First-principles data

Fr₂KBiH₂F₄ (#139) by PET-MAD-S 1.6 (machine-learned potential) -> c44 7.32 GPa, νH 0.275, isotropic aggregate VP 2.799 km/s, shear sound speed (polycrystalline) 1.559 km/s, Debye temperature from elastic wave velocities 182.3 K